Calculated properties

Bi2Se2Cl7 (P4/n, #85) / r2SCAN+rVV10 / electrons per atom (filled shells, Bi 6s): 2.0 / band centre from the valence band top (filled shells, Bi 6s): -8.70 eV / electrons per atom (filled shells, Bi 6p): 1.8 / electrons per atom (filled shells, Se 4p): 3.7 / electrons per atom (filled shells, Cl 3p): 5.5 / band centre from the valence band top (filled shells, Cl 3p): -1.35 eV
gamma-TiAl (P4/mmm, #123) / r2SCAN / electrons per atom (filled shells, Ti 3d): 3.0 / band centre from the Fermi level (filled shells, Ti 3d): -1.34 eV / electrons per atom (filled shells, Al 3p): 2.4 / band centre from the Fermi level (filled shells, Al 3p): -2.97 eV
TaRh6Sn (P4/mmm, #123) / r2SCAN / electrons per atom (filled shells, Ta 5d): 3.7 / band centre from the Fermi level (filled shells, Ta 5d): -3.22 eV / electrons per atom (filled shells, Rh 4d): 8.2 / band centre from the Fermi level (filled shells, Rh 4d): -2.75 eV / electrons per atom (filled shells, Sn 5s): 1.4 / band centre from the Fermi level (filled shells, Sn 5s): -8.00 eV
Mg3Pd2In (P4/mmm) / r2SCAN / electrons per atom (filled shells, Pd 4d): 9.7 / band centre from the Fermi level (filled shells, Pd 4d): -3.28 eV / electrons per atom (filled shells, In 5s): 1.4 / band centre from the Fermi level (filled shells, In 5s): -5.54 eV / electrons per atom (filled shells, In 5p): 2.8 / band centre from the Fermi level (filled shells, In 5p): -3.03 eV
BaAlSbSe4 (P21/m) / r2SCAN+rVV10 / electrons per atom (filled shells, Se 4p): 4.8 / band centre from the valence band top (filled shells, Se 4p): -2.00 eV
RbCuZrTe3 (P21/m, #11) / r2SCAN+rVV10 / electrons per atom (filled shells, Rb 4p): 6.0 / band centre from the valence band top (filled shells, Rb 4p): -11.96 eV / electrons per atom (filled shells, Cu 3d): 9.8 / band centre from the valence band top (filled shells, Cu 3d): -2.69 eV / electrons per atom (filled shells, Zr 4d): 2.8 / electrons per atom (filled shells, Te 5s): 1.8
Ba2CuTeO6 (I4/mmm, #139) / r2SCAN / electrons per atom (filled shells, Te 5p): 1.2 / band centre from the valence band top (filled shells, Te 5p): -5.61 eV / electrons per atom (filled shells, O 2p): 5.2 / band centre from the valence band top (filled shells, O 2p): -2.32 eV
Sr2AgAs2 (C2/m, #12) / r2SCAN+rVV10 / electrons per atom (filled shells, Ag 4d): 9.8 / band centre from the Fermi level (filled shells, Ag 4d): -5.80 eV / electrons per atom (filled shells, As 4s): 1.7 / band centre from the Fermi level (filled shells, As 4s): -10.99 eV / electrons per atom (filled shells, As 4p): 4.5 / band centre from the Fermi level (filled shells, As 4p): -2.72 eV
Li2PbHgF8 (C2/m, #12) / r2SCAN / electrons per atom (filled shells, F 2p): 5.6 / band centre from the valence band top (filled shells, F 2p): -2.53 eV
YRhPdSi2 (I-4m2, #119) / r2SCAN / electrons per atom (filled shells, Si 3p): 2.9 / band centre from the Fermi level (filled shells, Si 3p): -3.96 eV
CuMgP2O7 (P-1, #2) / r2SCAN+U / electrons per atom (filled shells, Cu 3d): 9.2 / band centre from the valence band top (filled shells, Cu 3d): -3.06 eV / electrons per atom (filled shells, P 3p): 1.1 / band centre from the valence band top (filled shells, P 3p): -5.44 eV / electrons per atom (filled shells, O 2p): 5.1 / band centre from the valence band top (filled shells, O 2p): -3.00 eV
RbLiSnO2 (C2/m, #12) / r2SCAN+rVV10 / electrons per atom (filled shells, Rb 4p): 5.9 / band centre from the valence band top (filled shells, Rb 4p): -10.65 eV / electrons per atom (filled shells, Sn 5s): 1.4 / band centre from the valence band top (filled shells, Sn 5s): -4.50 eV / electrons per atom (filled shells, Sn 5p): 1.4 / band centre from the valence band top (filled shells, Sn 5p): -2.29 eV
Rh13Ir3 (Amm2, #38) / r2SCAN / electrons per atom (filled shells, Rh 4d): 8.1 / band centre from the Fermi level (filled shells, Rh 4d): -3.26 eV / electrons per atom (filled shells, Ir 5d): 7.8 / band centre from the Fermi level (filled shells, Ir 5d): -3.94 eV
TeAt (C2/m, #12) / r2SCAN+rVV10 / electrons per atom (filled shells, Te 5s): 1.9 / band centre from the valence band top (filled shells, Te 5s): -11.22 eV / electrons per atom (filled shells, Te 5p): 3.9 / band centre from the valence band top (filled shells, Te 5p): -3.08 eV / electrons per atom (filled shells, At 6p): 5.1 / band centre from the valence band top (filled shells, At 6p): -1.87 eV
VOF (Pmn21, #31) / r2SCAN+U / electrons per atom (filled shells, V 3d): 3.1 / band centre from the valence band top (filled shells, V 3d): -2.68 eV / electrons per atom (filled shells, O 2p): 5.0 / band centre from the valence band top (filled shells, O 2p): -4.47 eV / electrons per atom (filled shells, F 2p): 5.6 / band centre from the valence band top (filled shells, F 2p): -6.73 eV
Tl2MnCrF6 (I4/mmm, #139) / r2SCAN+U / electrons per atom (filled shells, Cr 3d): 4.3 / band centre from the valence band top (filled shells, Cr 3d): -1.61 eV / electrons per atom (filled shells, F 2p): 5.7 / band centre from the valence band top (filled shells, F 2p): -5.79 eV
SrMg2Cu2 (C2/m) / r2SCAN / electrons per atom (filled shells, Cu 3d): 9.9 / band centre from the Fermi level (filled shells, Cu 3d): -3.09 eV
UAsTe (P4/nmm, #129) / r2SCAN+rVV10 / electrons per atom (filled shells, U 6d): 2.5 / electrons per atom (filled shells, U 5f): 3.0 / band centre from the Fermi level (filled shells, U 5f): -0.49 eV / electrons per atom (filled shells, As 4s): 1.6 / band centre from the Fermi level (filled shells, As 4s): -10.55 eV / electrons per atom (filled shells, As 4p): 3.3
Rb3AuF8 (P63mc, #186) / r2SCAN / electrons per atom (filled shells, Rb 4p): 6.0 / band centre from the valence band top (filled shells, Rb 4p): -8.11 eV / electrons per atom (filled shells, Au 5d): 7.9 / band centre from the valence band top (filled shells, Au 5d): -7.26 eV / electrons per atom (filled shells, F 2p): 5.6 / band centre from the valence band top (filled shells, F 2p): -3.45 eV
BaTiTeO6 (P-31c, #163) / r2SCAN / electrons per atom (filled shells, Te 5p): 1.2 / band centre from the valence band top (filled shells, Te 5p): -4.74 eV / electrons per atom (filled shells, O 2p): 5.0 / band centre from the valence band top (filled shells, O 2p): -1.83 eV
RbAg2IBr6 (P1) / r2SCAN+rVV10 / electrons per atom (filled shells, Rb 4p): 6.0 / band centre from the valence band top (filled shells, Rb 4p): -10.05 eV / electrons per atom (filled shells, Ag 4d): 9.9 / band centre from the valence band top (filled shells, Ag 4d): -2.45 eV / electrons per atom (filled shells, I 5p): 4.3 / band centre from the valence band top (filled shells, I 5p): -4.05 eV
Sr3Sc2In9 (Immm, #71) / r2SCAN / electrons per atom (filled shells, Sc 3d): 1.8 / band centre from the Fermi level (filled shells, Sc 3d): -1.26 eV / electrons per atom (filled shells, In 5s): 1.2 / band centre from the Fermi level (filled shells, In 5s): -5.70 eV / electrons per atom (filled shells, In 5p): 2.4 / band centre from the Fermi level (filled shells, In 5p): -2.46 eV
CaSc2Pd9 (P4/mmm) / r2SCAN / electrons per atom (filled shells, Sc 3d): 1.7 / band centre from the Fermi level (filled shells, Sc 3d): -2.63 eV / electrons per atom (filled shells, Pd 4d): 9.4 / band centre from the Fermi level (filled shells, Pd 4d): -2.57 eV
V3Cr2Fe (P4/mmm, #123) / r2SCAN / electrons per atom (filled shells, V 3d): 3.9 / band centre from the Fermi level (filled shells, V 3d): -1.82 eV / electrons per atom (filled shells, Cr 3d): 5.2 / band centre from the Fermi level (filled shells, Cr 3d): -1.70 eV / electrons per atom (filled shells, Fe 3d): 6.8 / band centre from the Fermi level (filled shells, Fe 3d): -2.75 eV
SrIrPdGaSn (P4/nmm) / r2SCAN / electrons per atom (filled shells, Ga 4p): 2.3 / band centre from the Fermi level (filled shells, Ga 4p): -2.91 eV / electrons per atom (filled shells, Sn 5s): 1.5 / band centre from the Fermi level (filled shells, Sn 5s): -7.53 eV / electrons per atom (filled shells, Sn 5p): 2.8 / band centre from the Fermi level (filled shells, Sn 5p): -3.20 eV
Rb3AgMn2Br8 (P-3m1) / r2SCAN+U+rVV10 / electrons per atom (filled shells, Br 4p): 5.7 / band centre from the valence band top (filled shells, Br 4p): -2.07 eV
ScZn4Ga (P6/mmm, #191) / r2SCAN / electrons per atom (filled shells, Sc 3d): 2.5 / band centre from the Fermi level (filled shells, Sc 3d): -1.99 eV / electrons per atom (filled shells, Zn 3d): 10 / band centre from the Fermi level (filled shells, Zn 3d): -7.70 eV / electrons per atom (filled shells, Ga 4s): 1.6 / band centre from the Fermi level (filled shells, Ga 4s): -6.50 eV
CaPaCl6 (R-3, #148) / r2SCAN+rVV10 / electrons per atom (filled shells, Pa 6d): 2.1 / electrons per atom (filled shells, Pa 5f): 1.8 / band centre from the valence band top (filled shells, Pa 5f): -1.58 eV / electrons per atom (filled shells, Cl 3p): 5.4 / band centre from the valence band top (filled shells, Cl 3p): -4.01 eV
Ti5MoGa2 (P-4m2, #115) / r2SCAN / electrons per atom (filled shells, Ti 3d): 2.9 / band centre from the Fermi level (filled shells, Ti 3d): -1.40 eV / electrons per atom (filled shells, Mo 4d): 5.5 / band centre from the Fermi level (filled shells, Mo 4d): -1.87 eV / electrons per atom (filled shells, Ga 4s): 1.2 / band centre from the Fermi level (filled shells, Ga 4s): -7.08 eV
CsMgCo2Br8 (P-1) / r2SCAN+U+rVV10 / electrons per atom (filled shells, Cs 5p): 6.0 / band centre from the Fermi level (filled shells, Cs 5p): -6.64 eV / electrons per atom (filled shells, Co 3d): 7.2 / band centre from the Fermi level (filled shells, Co 3d): -3.41 eV / electrons per atom (filled shells, Br 4p): 5.5 / band centre from the Fermi level (filled shells, Br 4p): -1.60 eV
Cs2Mn2Cl7 (Cmmm) / r2SCAN+U+rVV10 / electrons per atom (filled shells, Cs 5p): 6.0 / band centre from the Fermi level (filled shells, Cs 5p): -7.33 eV / electrons per atom (filled shells, Mn 3d): 5.1 / band centre from the Fermi level (filled shells, Mn 3d): -3.89 eV / electrons per atom (filled shells, Cl 3p): 5.6 / band centre from the Fermi level (filled shells, Cl 3p): -2.48 eV
Ba3In4Bi2 (C2/m) / r2SCAN+rVV10 / electrons per atom (filled shells, Ba 5p): 6.0 / band centre from the Fermi level (filled shells, Ba 5p): -14.13 eV / electrons per atom (filled shells, In 5s): 1.3 / band centre from the Fermi level (filled shells, In 5s): -5.55 eV / electrons per atom (filled shells, In 5p): 2.3 / electrons per atom (filled shells, Bi 6s): 1.8